Computed values

Task: estimate the WC result for a neutral vacant lithium site (VLi) (site 2 of 2) in Li3BS3 (lithium orthothioborate) in Pnma (28-atom host supercell, chemical potentials taken from the elemental phases) (remark: doubtful: it includes the strain energy of another functional's geometry).
Answer: defect formation energy 3.4 eV

Task: estimate the PET-OMat-S (machine-learned potential) result for a neutral vacant sulfur site (VS) (site 3 of 3) in Mo4S3Se5 in Cm (24-atom host supercell, chemical potentials taken from the elemental phases) (remark: doubtful: it includes the strain energy of another functional's geometry).
Answer: defect formation energy 3.1 eV

Task: estimate the r²SCAN+D3(BJ) result for a neutral vacant zirconium site (VZr) (next to 2 S and 4 Se) in SSe3Zr2 in Cm (36-atom host supercell, chemical potentials taken from the elemental phases) (remark: doubtful: the cell, or its vacuum, may be too small for this result).
Answer: defect formation energy 8.4 eV

Task: estimate the DFT-PBE result for a hafnium substitutional on tantalum (HfTa) in Li2NbO6Ta in R3 (1-in-4 replacement).
Answer: lattice constant a 5.201 Å, lattice constant c 14.03 Å, mean distance from the doped site to its 6 nearest neighbours 2.080 Å and change in volume per atom 0.995 %

Task: estimate the DFT (r2SCAN) result for Mg2TiSn3O10 in Cm (remark: doubtful: it includes the strain energy of another functional's geometry).
Answer: energy of mixing from MgTi2O5 and MgSn2O5 in the Cmcm structure 17.73 meV/atom

Q: What does DFT-PBEsol give for Cd2MgO6Zn3 in Cm?
A: The hole mass (harmonic mean over directions) is 0.452 m_e, the shear modulus (Hill average) is 29.66 GPa, the Young's modulus (Hill average) is 82.35 GPa, the highest zone-centre vibration of the computed cell is 558.4 cm⁻¹, the energy of mixing from MgZnO2 and CdZnO2 in the R3m structure is -3.141 meV/atom and the Poisson's ratio (Hill average) is 0.388.

Task: estimate the DFT-PBE result for an antimony substitutional on silicon (SbSi) (site 1 of 3) in C2Ge2Si3Ta in Cm (1-in-9 replacement).
Answer: density of states within about 0.4 eV of the Fermi level 0.204 states/eV per atom

Q: What does DFT-PBEsol give for a N2TaV(100) slab in Imm2 (slab thickness = 7.1 Å)?
A: The surface energy is 3.4 J/m².

Measurements on TiN (Fm-3m) find a work function of 4.6 eV.
Task: estimate the DFT-PBE result for the (110) surface of rock-salt TiN in Fm-3m (7.4 Å film).
Answer: work function 3.0 eV

Q: What does DFT-PBE give for a neutral vacant oxygen site (VO) in KO3RbSn2 in R-3m (28-atom host supercell, chemical potentials taken from the elemental phases) (remark: doubtful: it includes the strain energy of another functional's geometry)?
A: The defect formation energy is 3.5 eV.

Task: estimate the DFT-PBEsol result for Cl substituting for O (site 2 of 3) in Al2O3 in R3m (1 in 21).
Answer: lattice constant a 3.043 Å, lattice constant c 17.98 Å, mean distance from the doped site to its 4 nearest neighbours 2.325 Å and change in volume per atom 5.595 %

Q: What does rSCAN give for the (001) surface of MnGe in P213 (4.7 Å film)?
A: The density of states within about 0.2 eV of the Fermi level is 0.492 states/eV per atom, the spin polarisation near the Fermi level is 16.60 % and the largest spin moment on one atom is 3.189 μB.

Task: estimate the MACE-MPA-0 (machine-learned potential) result for a neutral hydrogen interstitial defect (H_i) in GeSeSnTe in R3m (28-atom host supercell, chemical potentials taken from the elemental phases).
Answer: defect formation energy 0.8 eV

Q: What does DFT-PBEsol give for the (010) surface of CuAl3 in R-3m (7.0 Å film)?
A: The work function is 4.2 eV.

Q: What does WC give for a Co2Mn(0001) slab in P-3m1 (slab thickness = 5.9 Å) (remark: doubtful)?
A: The density of states within about 0.2 eV of the Fermi level is 1.552 states/eV per atom.

Q: What does MACE-MPA-0 (machine-learned potential) give for Ta2NbN3 in Ima2?
A: The volume is 11 Å³ per atom.

Task: estimate the hybrid DFT (HSE06) result for the (010) surface of BaSbCl in Cc (5.3 Å film) (remark: doubtful: the cells may differ in a second way, such as a distortion that only some of them made, so their differences needn't come from the stated change).
Answer: calculated smallest direct gap 0.529 eV

Task: estimate the DFT-PBE result for OSe2TeZn4 in P-42m.
Answer: volume 22 Å³ per atom

Task: estimate the SevenNet-l3i5 (machine-learned potential) result for CdHg4ZnSe3Te3 in Cm.
Answer: transverse speed of sound in a polycrystal 1.316 km/s and elastic Debye temperature 138.2 K

Q: What does PW91 give for the (100) surface of Co2HfSi2 in I4/mmm (7.4 Å film)?
A: The density of states within about 0.2 eV of the Fermi level is 0.969 states/eV per atom.

Task: estimate the DFT (LDA) result for the (010) surface of CoB (cobalt monoboride) in Pnma (slab thickness = 9.1 Å) (remark: doubtful).
Answer: density of states within about 0.2 eV of the Fermi level 0.280 states/eV per atom

Task: estimate the r²SCAN+D3(BJ) result for a sheet of WMoS4 in Pmmn (1 layer).
Answer: mean electron mass 0.38 electron masses

Q: What does PET-OMat-S+D3(BJ) (machine-learned potential) give for CuAu-ordered AlAs2Ga in P-4m2?
A: The shear modulus (Hill average) is 39.89 GPa, the Young's modulus (Hill average) is 100.6 GPa, the energy of mixing from AlAs and GaAs in the F-43m structure is 0.757 meV/atom, the Poisson's ratio (Hill average) is 0.261, the longitudinal speed of sound in a polycrystal is 5.245 km/s and the transverse speed of sound in a polycrystal is 2.985 km/s.

Q: What does MACE-MPA-0 (machine-learned potential) give for CoFeLi2O4 in C2/m?
A: The bulk modulus is 99 GPa.